When Sb at the Zn position in wurtzite OZn (P63mc, No. 186) (charge +3, no free-carrier scattering, 1e20 defects/cm³) is calculated with r²SCAN + T-matrix and Boltzmann transport (remark: this method missed its lab check on dopants that give free carriers; the change in the bonds probably reaches beyond the atoms calculated; the longest shear waves are probably too slow), the mean phonon-defect scattering rate at 0.5 THz (mass perturbation only) is 0.0095 ns⁻¹ and the mean phonon-defect scattering rate at 1 THz (mass perturbation only) is 0.16 ns⁻¹.

We ran r²SCAN + T-matrix and Boltzmann transport on B at the N position in beta-N4Si3 (2c (on the threefold axis) N site, neutral, B relaxed off the site, 1e20 defects/cm³) (remark: this method missed its lab check; this method makes the pure crystal's conductivity far too high) and found that its mean phonon-defect scattering rate at 2 THz (mass perturbation only) is 0.0016 ns⁻¹, its mean phonon-defect scattering rate at 3 THz (mass perturbation only) is 0.011 ns⁻¹, its mean phonon-defect scattering rate at 4 THz (mass perturbation only) is 0.022 ns⁻¹, its mean phonon-defect scattering rate at 6 THz (mass perturbation only) is 0.16 ns⁻¹, its mean phonon-defect scattering rate at 8 THz (mass perturbation only) is 0.83 ns⁻¹ and its mean phonon-defect scattering rate at 12 THz (mass perturbation only) is 5.5 ns⁻¹.

When Ca at the Ga position in beta-Ga2O3 (octahedral Ga site, charge -1, no free-carrier scattering, 1e20 defects/cm³) is calculated with PBEsol (partly with r²SCAN force constants) + T-matrix and Boltzmann transport (remark: the same calculation in r2SCAN missed its lab check on dopants that give free carriers), the mean phonon-defect scattering rate at 1.5 THz (mass perturbation only) is 0.084 ns⁻¹, the mean phonon-defect scattering rate at 2 THz (mass perturbation only) is 0.31 ns⁻¹, the mean phonon-defect scattering rate at 3 THz (mass perturbation only) is 1.2 ns⁻¹, the mean phonon-defect scattering rate at 4 THz (mass perturbation only) is 8.8 ns⁻¹ and the mean phonon-defect scattering rate at 6 THz (mass perturbation only) is 19 ns⁻¹.

When Cd at the Si position in 4H-CSi (P63mc, No. 186) (4H polytype, hexagonal (h) Si site, charge -2, no free-carrier scattering, 1e20 defects/cm³) is calculated with HSE06 (partly with r²SCAN force constants) + T-matrix and Boltzmann transport (remark: the same calculation in r2SCAN missed its lab check on dopants that give free carriers; from a small supercell, whose images affect the defect strongly), the mean phonon-defect scattering rate at 2 THz (mass perturbation only) is 0.82 ns⁻¹, the mean phonon-defect scattering rate at 3 THz (mass perturbation only) is 6.2 ns⁻¹, the mean phonon-defect scattering rate at 4 THz (mass perturbation only) is 40 ns⁻¹, the mean phonon-defect scattering rate at 6 THz (mass perturbation only) is 350 ns⁻¹, the mean phonon-defect scattering rate at 8 THz (mass perturbation only) is 82 ns⁻¹ and the mean phonon-defect scattering rate at 12 THz (mass perturbation only) is 65 ns⁻¹.

We ran r²SCAN + T-matrix and Boltzmann transport on a substitutional H dopant in cubic C (Fd-3m, No. 227) (charge -1, 2 unpaired electrons, H relaxed off the site, no free-carrier scattering, 1e20 defects/cm³) (remark: this method missed its lab check on dopants that give free carriers; leaves out scattering by the defect's spin or reorientation) and found that its mean phonon-defect scattering rate at 4 THz (mass perturbation only) is 0.034 ns⁻¹, its mean phonon-defect scattering rate at 6 THz (mass perturbation only) is 0.17 ns⁻¹, its mean phonon-defect scattering rate at 8 THz (mass perturbation only) is 0.51 ns⁻¹, its mean phonon-defect scattering rate at 12 THz (mass perturbation only) is 2.4 ns⁻¹, its mean phonon-defect scattering rate at 16 THz (mass perturbation only) is 8.1 ns⁻¹ and its mean phonon-defect scattering rate at 24 THz (mass perturbation only) is 37 ns⁻¹.

When P at the N position in c-BN (neutral, 1e20 defects/cm³) is calculated with PBEsol (partly with r²SCAN force constants) + T-matrix and Boltzmann transport (remark: the same calculation in r2SCAN missed its lab check), the mean phonon-defect scattering rate at 3 THz (mass perturbation only) is 0.045 ns⁻¹, the mean phonon-defect scattering rate at 4 THz (mass perturbation only) is 0.15 ns⁻¹, the mean phonon-defect scattering rate at 6 THz (mass perturbation only) is 0.96 ns⁻¹, the mean phonon-defect scattering rate at 8 THz (mass perturbation only) is 4.2 ns⁻¹, the mean phonon-defect scattering rate at 12 THz (mass perturbation only) is 57 ns⁻¹ and the mean phonon-defect scattering rate at 16 THz (mass perturbation only) is 69 ns⁻¹.

We ran HSE06 (partly with r²SCAN force constants) + T-matrix and Boltzmann transport on Er at the Ga position in rhombohedral GaInO4Zn (R3m, No. 160) (ordered model, neutral, 1e20 defects/cm³) (remark: the same calculation in r2SCAN missed its lab check; the real, disordered material conducts heat much less well) and found that its mean phonon-defect scattering rate at 0.5 THz (mass perturbation only) is 0.011 ns⁻¹, its mean phonon-defect scattering rate at 1 THz (mass perturbation only) is 0.18 ns⁻¹, its mean phonon-defect scattering rate at 1.5 THz (mass perturbation only) is 1.1 ns⁻¹, its mean phonon-defect scattering rate at 2 THz (mass perturbation only) is 4.4 ns⁻¹, its mean phonon-defect scattering rate at 3 THz (mass perturbation only) is 9.0 ns⁻¹ and its mean phonon-defect scattering rate at 4 THz (mass perturbation only) is 46 ns⁻¹.

When Gd at the Ga position in zinc-blende AsGa (neutral, 1e20 defects/cm³) is calculated with r²SCAN + T-matrix and Boltzmann transport (remark: this method missed its lab check), the mean phonon-defect scattering rate at 0.5 THz (mass perturbation only) is 0.019 ns⁻¹, the mean phonon-defect scattering rate at 1 THz (mass perturbation only) is 0.46 ns⁻¹, the mean phonon-defect scattering rate at 1.5 THz (mass perturbation only) is 6.8 ns⁻¹, the mean phonon-defect scattering rate at 2 THz (mass perturbation only) is 47 ns⁻¹, the mean phonon-defect scattering rate at 3 THz (mass perturbation only) is 19 ns⁻¹ and the mean phonon-defect scattering rate at 4 THz (mass perturbation only) is 5.5 ns⁻¹.